Computed values

With RPBE, we obtain for LaAs (lanthanum arsenide) (F-43m, cubic) an enthalpy of formation of -1.14 eV per atom. In experiments on LaAs (NaCl structure, Fm-3m), the formation enthalpy is -73 kcal/mol.